| Compound | Space group | Theory | Volume [Å³/atom] |
|---|---|---|---|
| In6TeS5 | Cm | r²SCAN+D3(BJ) | 28.4 |